DFT results

compound	case	theory	remark	result
Pm-3m ScAl3 (110) on a Pbcn Rh2S3 (100) substrate	-	r²SCAN+rVV10	-	shortest distance across the interface 2.27 Å; interface dipole potential -1.36 eV
WN/Ge (110) Schottky contact	-	r²SCAN with HSE06 band edges	this method failed its lab check	electron Schottky barrier 0.12 eV; hole Schottky barrier 0.53 eV
Im-3m Cs(110) on Pmn21 AgCd2GaS4(010)	-	r²SCAN+rVV10	-	shortest distance across the interface 3.33 Å; interface dipole potential -1.89 eV
Ru2Si/Si (111) Schottky contact, with O segregated at the interface	-	r2SCAN meta-GGA	-	interfacial energy γ -1.00 J/m²
film of crystalline Hf3Ta on a-ZrO2, with 4.5 interfacial O atoms per nm²	-	r2SCAN meta-GGA	a learned potential made the glass; this method failed its lab check	metal gate effective work function 3.528 eV
Ni2Ga3/AlGaAs2 (001) Schottky contact	-	r2SCAN meta-GGA	-	interfacial energy γ 1.08 J/m²
phosphorus substituted for germanium or silicon at the interface of Ge grown on Si(001)	1.69×10¹⁴ cm⁻²	r2SCAN meta-GGA	-	energy of the substitutional solute deep inside the Si region, relative to the primary interface site -0.04 eV; energy change on moving the solute from the main interface site to a substitutional site in the 6th Si atomic layer -0.03 eV; E(Si site, 3rd atomic layer of Si) − E(main interface site) 0.00 eV; dopant energy on the Si lattice site in the second Si atomic layer from the interface, relative to the primary interface site 0.05 eV; relative energy when substituting for Si in the first Si atomic layer (main interface site = 0) 0.13 eV; relative energy when substituting for Ge in the first Ge atomic layer (main interface site = 0) 0.16 eV
P6_3/m Si3N4 (10-10) on R-3m GeSb2Te4 (0001)	-	r²SCAN+rVV10 with HSE06 band edges	-	Ev(film) - Ev(substrate) -1.86 eV
P6_3/mmc Pt2B (0001) on a Cmcm LaRh (010) substrate	-	r²SCAN+rVV10	-	work of separation per unit area 3.05 J/m²; shortest distance across the interface 2.79 Å; work function difference (film minus the substrate) 2.58 eV
P6_3/mmc Re (0001) on a Pnma Sr3SiO (100) substrate	-	r²SCAN+rVV10 with HSE06 band edges	this method failed a lab check: a barrier's change between two metals on one substrate	electron Schottky barrier 0.64 eV; hole Schottky barrier 0.04 eV
Fm-3m CaO(100) on P-3m1 Sm2O2S(0001)	-	r²SCAN+rVV10 with HSE06 band edges	4f levels left out	Ev(film) - Ev(substrate) -0.21 eV; Ec(film) - Ec(substrate) 1.17 eV
ZnS1−xTex (x = 0.5)/InxGa1−xAs (x = 0.3125) heterostructure grown on In0.3125Ga0.6875As(110)	-	HSE06 with spin–orbit coupling	-	Ev(first layer) - Ev(second layer) -0.487 eV; calculated energy gap of the first layer 2.045 eV; calculated energy gap of the second layer 0.798 eV